compound & symmetry & method & mean atomic volume [Å3/atom] \\
\hline
BiGeTe & P-3m1 & vdW-DF3-opt2 & 30.6 \\
Bi$_{2}$GeS$_{5}$ & P-1 & r²SCAN+rVV10 & 25.7 \\
Th$_{2}$Pt$_{2}$Cd & P4/mbm & r2SCAN meta-GGA & 24.0 \\
MgAl$_{2}$TeSe$_{3}$ & R3m & r²SCAN+rVV10 & 25.8 \\
Sn$_{4}$As$_{2}$Se & R-3m & r²SCAN+rVV10 & 25.8 \\
La$_{9}$Cr$_{2}$Ti$_{4}$N$_{18}$ & C2/m & r2SCAN meta-GGA & 14.3 \\
Mg14ZnFeO16 & Pmmm & r²SCAN+U & 9.4 \\
Hg$_{2}$MnF$_{6}$ & P2$_{1}$/c & r²SCAN+U+rVV10 & 13.5 \\
CsAl(PO$_{4}$)F & P2$_{1}$3 & HSEsol & 18.4 \\
AgZn2AlO4 & I-42m & r2SCAN meta-GGA & 12.1 \\
Sr$_{2}$FeAuS$_{4}$ & Pmc2$_{1}$ & r2SCAN meta-GGA & 25.8 \\
Y$_{2}$Ge$_{3}$N$_{4}$ & I4/mmm & r2SCAN meta-GGA & 13.6 \\
Th$_{2}$Fe$_{2}$In & Immm & r2SCAN meta-GGA & 22.6 \\
SiN$_{2}$O$_{7}$ & P-1 & r²SCAN+rVV10 & 12.5 \\
Ba$_{2}$Zn$_{11}$Mn$_{2}$As$_{2}$Te$_{6}$Se$_{6}$ & P222$_{1}$ & r²SCAN+rVV10 & 25.4 \\
Sc$_{5}$Ge$_{2}$ & R-3m & r2SCAN meta-GGA & 20.7 \\